Crystal; Symmetry; System; Functional; Remark; Result
TaAg₈; I4/mmm, No. 139; at 8 GPa; r²SCAN; -; "lattice constant a 10.19 Å; lattice constant c 2.861 Å; density 11.68 g/cm³; mean distance to the nearest neighbour 2.782 Å; shortest distance from Ag to its first shell of neighbours 2.763 Å; longest distance from Ag to its first shell of neighbours 2.861 Å"
Mg2Sc2Ti; I4/mmm; +2.25% shear strain between [001] and [110]; TPSS; -; density of states within about 0.2 eV of the Fermi level 0.836 states/eV per atom
C₁₀H₁₀Cl₄N₂Pt; C2/m, No. 12; at 6 GPa; HSE06+D3(BJ); -; calculated band gap 2.14 eV
Ag₂RuBr₆; R3̄, No. 148; -; rev-vdW-DF2; -; lowest optical phonon at the zone centre (negative if imaginary) 30.03 cm⁻¹
In₃Al₂As₄Sb; R3m, No. 160; on the lattice of In3Al2P4Sb; HSE06; -; calculated smallest direct gap 1.219 eV
BaTiPb2O6; F-43m; -; r²SCAN; -; calculated band gap 2.03 eV
CsRbK₂Ca₄Bi₄; I4mm, No. 107; -; SevenNet-l3i5 (machine-learned potential); -; "shear modulus (Hill average) 4.54 GPa; Young's modulus (Hill average) 12.41 GPa; elastic constant C11 21.61 GPa; elastic constant C12 9.36 GPa; elastic constant C13 12.87 GPa; elastic constant C33 28.78 GPa"
Ni₅AuIn₂; I4/mmm, No. 139; -; PBEsol; doubtful; spin polarisation near the Fermi level -18.00 %
C₅H₁₀N₂NiO₈; P1̄, No. 2; at 2 GPa; LDA; -; largest spin moment on one atom 1.546 μB
TlGaSSe; P63mc; +3.6% uniaxial strain along [11-20], other dimensions held; GAM; -; calculated smallest direct gap 0.370 eV
VMo₂Si₂C₅; P3m1, No. 156; -; LDA; -; density of states within about 0.2 eV of the Fermi level 0.532 states/eV per atom
PdIr6Sn4; P3m1; on the lattice of PdNi6Sn4; r²SCAN; -; density of states within about 0.4 eV of the Fermi level 0.511 states/eV per atom
ScCsSe₂O₈; P3̄m1, No. 164; -; MACE-MPA-0 (machine-learned potential); -; lowest optical phonon at the zone centre (negative if imaginary) -71.15 cm⁻¹
LiSe₂; Pa3̄, No. 205; -; r²SCAN+D4; -; calculated band gap 0.00 eV
Sr₂AgAl; P2₁/m, No. 11; -; HSE06; -; calculated band gap 0.00 eV
SnGe9Si2; P-4m2; -; EV93; doubtful; mean electron mass 0.14 electron masses